At the HSE06 level, titanium substituting for hafnium in HfRuPdGa [I-4m2, tetragonal] (1/8 substitution) shows a density of states within about 0.4 eV of the Fermi level of 0.226 states/eV per atom.
At the r2SCAN level, ThCo9Si2 [I4_1/amd, tetragonal] shows a density of states within about 0.4 eV of the Fermi level of 1.011 states/eV per atom, a spin polarisation near the Fermi level of -51.39 % and a largest spin moment on one atom of 1.499 μB.
According to r2SCAN, molybdenum substituting for iron (site 1 of 3) in Fe5Ge3 [C2/c, monoclinic] (1/20 substitution) has a density of states within about 0.4 eV of the Fermi level of 0.547 states/eV per atom, a spin polarisation near the Fermi level of -33.52 %, a net spin moment of the cell of 46.68 μB and a largest spin moment on one atom of 2.747 μB.
According to optPBE-vdW, a neutral magnesium vacancy defect (13-fold site) in Mg6In2Ga [P-62m, hexagonal] (27-atom supercell) has a density of states within about 0.4 eV of the Fermi level of 0.344 states/eV per atom.
According to HSE06, aluminum substituting for silicon (site 3 of 3) in Co2Ni3Si10 [I4/mmm, tetragonal] (x_Al = 2.5%) has a density of states within about 0.4 eV of the Fermi level of 0.132 states/eV per atom.
At the r2SCAN+SOC level, Nb2WAlC2 [P6_3mc, hexagonal] shows a density of states within about 0.4 eV of the Fermi level of 0.387 states/eV per atom.
According to r2SCAN, HfZr4TiN6 [Pm, monoclinic] has a density of states within about 0.4 eV of the Fermi level of 0.342 states/eV per atom.
At the r2SCAN+SOC level, Pt2Co3Ni2Al7 [P2/m, monoclinic] shows a density of states within about 0.4 eV of the Fermi level of 0.273 states/eV per atom, a largest spin moment on one atom of 1.183 μB and a largest orbital moment on one atom, in size of 0.032 μB.
According to PBEsol, magnesium substituting for nickel in β1-trinickel silicide (1/24 substitution) has a density of states within about 0.4 eV of the Fermi level of 0.489 states/eV per atom.
According to BEEF-vdW, a neutral chromium vacancy defect in Hf2WCr3 [R-3m, rhombohedral] (24-atom supercell) has a density of states within about 0.4 eV of the Fermi level of 0.954 states/eV per atom.
According to PBEsol, TaNb2W13 [Amm2, orthorhombic] has a density of states within about 0.4 eV of the Fermi level of 0.421 states/eV per atom and an energy of mixing from Ta3W13 and Nb3W13 in the Amm2 structure of 1.294 meV/atom.
According to r2SCAN, Ta16Ru2C9 [R3m, rhombohedral] (dopants far apart) has a density of states within about 0.4 eV of the Fermi level of 0.392 states/eV per atom and an interaction energy of the pair (negative for attraction) of -0.004 eV.
At the PBEsol level, zinc substituting for silicon in CaRh2GaSi [I4mm, tetragonal] (1/5 substitution) shows a density of states within about 0.4 eV of the Fermi level of 0.408 states/eV per atom.
According to r2SCAN, Ta3TiMo5 [Cm, monoclinic] has a density of states within about 0.4 eV of the Fermi level of 0.781 states/eV per atom and an energy of mixing from Ti4Mo5 and Ta4Mo5 in the Fmmm structure of 1.974 meV/atom.
According to PBEsol, MoCu5 [P2/m, monoclinic] has a density of states within about 0.4 eV of the Fermi level of 0.546 states/eV per atom.
According to r2SCAN+SOC, Pt3Ag [I4/mmm, tetragonal] has a density of states within about 0.4 eV of the Fermi level of 0.981 states/eV per atom.
At the rev-vdW-DF2 level, sulfur substituting for selenium (next to 2 Mo and 1 Ta) in TaMoSe4 [Pmma, orthorhombic] (1/16 substitution) shows a density of states within about 0.4 eV of the Fermi level of 0.554 states/eV per atom.
According to PBEsol, magnesium substituting for copper (site 2 of 3) in CoNi3Cu4 [P4mm, tetragonal] (1/16 substitution) has a density of states within about 0.4 eV of the Fermi level of 0.871 states/eV per atom, a spin polarisation near the Fermi level of -53.78 %, a net spin moment of the cell of 12.3 μB and a largest spin moment on one atom of 1.649 μB.
According to HSE06, silicon substituting for arsenic (site 4 of 4) in In6AlP3As4 [Cm, monoclinic] (1/12 substitution) has a density of states within about 0.4 eV of the Fermi level of 0.352 states/eV per atom.
At the HSE06 level, a neutral C vacancy (site 2 of 4) in MoSi3C4 [P1] (32-atom cell) (remark: doubtful: the cells may differ in a second way, such as a distortion that only some of them made, so their differences needn't come from the stated change) shows a density of states within about 0.4 eV of the Fermi level of 0.113 states/eV per atom.
According to HSE06, magnesium substituting for calcium (next to 8 Au, 4 Bi and 2 Ca) in Ca2Au3Bi [P6/mmm, hexagonal] (x_Mg = 12.5%) (remark: doubtful) has a density of states within about 0.4 eV of the Fermi level of 0.296 states/eV per atom.
According to SOGGA, a neutral Ba vacancy (site 1 of 2) in Ba3FeSn2O9 [P-3m1] (30-atom cell) has a density of states within about 0.4 eV of the Fermi level of 0.319 states/eV per atom, a spin polarisation near the Fermi level of -2.56 %, a net spin moment of the cell of 6.612 μB and a largest spin moment on one atom of 2.476 μB.
According to LDA, VTc [Pm-3m] has a density of states within about 0.4 eV of the Fermi level of 0.590 states/eV per atom.
At the r2SCAN level, chlorine substituting for sulfur in AgSO4 (silver(II) sulphate) [P-1, triclinic] (1/6 substitution) shows a density of states within about 0.4 eV of the Fermi level of 0.319 states/eV per atom.